First-principles data

rhombohedral Y2Ti2Rh3 (R-3m)
functional: BEEF-vdW
ΔE_f: -0.67 eV atom⁻¹

tetragonal Fe4Ir2GaGe (P-4m2)
functional: DFT (r2SCAN)
ΔE_f: -0.21 eV atom⁻¹

tetragonal Sc4FeZn3 (P4/mmm)
functional: DFT-PBEsol
ΔE_f: -0.32 eV atom⁻¹

orthorhombic Cd2SbPO6 (Cmcm)
functional: hybrid DFT (HSE06)
remark: doubtful: it includes the strain energy of another functional's geometry
ΔE_f: -1.73 eV atom⁻¹

rhombohedral BeCd6Te7 (R3)
functional: DFT (r2SCAN)
ΔE_f: -0.54 eV atom⁻¹

trigonal HfZr2Si2 (P3m1)
functional: MS1
remark: doubtful: it includes the strain energy of another functional's geometry
ΔE_f: -0.16 eV atom⁻¹

CuCoS2 (P63/mmc)
functional: DFT (LDA)
remark: doubtful: it includes the strain energy of another functional's geometry
ΔE_f: -0.43 eV atom⁻¹

Zn7HgSe7Te (P3m1)
functional: PET-OMAD-S (machine-learned potential)
ΔE_f: -0.56 eV atom⁻¹

MgCoAgIn (P-42m)
functional: DFT-PBEsol
ΔE_f: -0.01 eV atom⁻¹

orthorhombic Ti2Pd3 (Cmcm)
functional: DFT-PBEsol
ΔE_f: -0.62 eV atom⁻¹

RuCuZn2 (Pm-3m)
functional: MACE-MPA-0 (machine-learned potential)
ΔE_f: -0.01 eV atom⁻¹

trigonal ordered In0.5Sc0.5N (P-3m1), P-3m1 order with 25% unlike pairs
functional: SevenNet-0 (machine-learned potential)
ΔE_f: -0.84 eV atom⁻¹